First-principles data

compound & space group & case & method & remark & result \\
\hline
ferroelectric orthorhombic HfO$_{2}$ & - & In-for-Hf substitution, charge +1, spin 1, about C1 symmetry, nucleus: O with 3 Hf at 2.06 to 2.15 Å, 2.73 Å from the atom with the most spin & PBEsol on HSE06 geometries & a lower, rearranged state exists; the electron may be partly the host's own & a$_{iso}$(¹⁷O) -2.25 MHz; anisotropic ¹⁷O hyperfine coupling constant b (A∥ = a + 2b) -5.96 MHz; ¹⁷O quadrupole coupling constant 0.86 MHz; spin density integrated over the atom's Voronoi cell 0.075 electrons \\
rutile TiO$_{2}$ & P4$_{2}$/mnm & Os-for-Ti substitution, charge 0, spin 1, about D2h symmetry, nucleus: O with 3 Ti at 1.94 to 1.98 Å, 4.59 Å from the atom with the most spin, mean of 8 alike & r2SCAN on HSE06 geometries & in a test radical the isotropic part was over 25% off the all-electron value & a$_{iso}$(¹⁷O) -0.20 MHz; anisotropic ¹⁷O hyperfine coupling constant b (A∥ = a + 2b) -0.29 MHz \\
monoclinic ZrO$_{2}$ & - & pair made of a Hf-for-Zr substitution and a Si-for-Zr substitution, charge -1, spin 1/2, about C1 symmetry, nucleus: O with 1 Si at 1.66 Å, 1 Hf at 2.12 Å and 1 Zr at 2.22 Å, 1.66 Å from the atom with the most spin & r2SCAN on HSE06 geometries & in a test radical the isotropic part was over 25% off the all-electron value & a$_{iso}$(¹⁷O) -63.9 MHz; anisotropic ¹⁷O hyperfine coupling constant b (A∥ = a + 2b) -8.59 MHz \\
HfZrO$_{4}$ & Pc & Fe-for-Hf substitution, polar orthorhombic phase, Hf and Zr in alternate (001) planes, charge +1, spin 5/2, about C1 symmetry, nucleus: O with 1 Fe at 1.86 Å and 2 Zr at 2.10 to 2.25 Å, 1.86 Å from the atom with the most spin & r2SCAN on HSE06 geometries & a lower, rearranged state exists; in a test radical the isotropic part was over 25% off the all-electron value & a$_{iso}$(¹⁷O) -7.33 MHz; anisotropic ¹⁷O hyperfine coupling constant b (A∥ = a + 2b) 2.48 MHz \\
B4 ZnO & - & pair made of an Ag-for-Zn substitution and an O monovacancy, charge +2, spin 1/2, about Cs symmetry, nucleus: O with 3 Zn at 1.98 to 2.01 Å and 1 Ag at 2.13 Å, 2.13 Å from the atom with the most spin & PBEsol on HSE06 geometries & - & a$_{iso}$(¹⁷O) -39.5 MHz; anisotropic ¹⁷O hyperfine coupling constant b (A∥ = a + 2b) -31.7 MHz; ¹⁷O quadrupole coupling constant -3.54 MHz; spin density integrated over the atom's Voronoi cell 0.201 electrons \\
alpha-Al2O3 & R-3c & interstitial Ta, charge -1, spin 1, about C1 symmetry, nucleus: O with 4 Al at 1.82 to 2.14 Å, 3.23 Å from the atom with the most spin & r2SCAN on HSE06 geometries & this charge is never the stable one; the ground state is unsure; in a test radical the isotropic part was over 25% off the all-electron value & a$_{iso}$(¹⁷O) -24.3 MHz; anisotropic ¹⁷O hyperfine coupling constant b (A∥ = a + 2b) -2.52 MHz \\
alpha-quartz GeO2 & P3121 & N on O's site next to N on O's site, charge -1, spin 1/2, about C1 symmetry, nucleus: O with 2 Ge at 1.73 to 1.77 Å, 2.91 Å from the atom with the most spin & r2SCAN on HSE06 geometries & this charge is never the stable one; in a test radical the isotropic part was over 25% off the all-electron value & a$_{iso}$(¹⁷O) -5.71 MHz; anisotropic ¹⁷O hyperfine coupling constant b (A∥ = a + 2b) -3.25 MHz \\
HfSiO$_{4}$ & I4$_{1}$/amd & pair made of a La-for-Hf substitution and a P-for-Si substitution, charge +1, spin 1/2, about C2v symmetry, nucleus: O with 1 Si at 1.61 Å and 2 Hf at 2.09 to 2.34 Å, 4.18 Å from the atom with the most spin, mean of 2 alike & DD-PBE0 on HSE06 geometries & - & a$_{iso}$(¹⁷O) -7.68 MHz; anisotropic ¹⁷O hyperfine coupling constant b (A∥ = a + 2b) -13.0 MHz; ¹⁷O quadrupole coupling constant 3.39 MHz; spin density integrated over the atom's Voronoi cell 0.075 electrons \\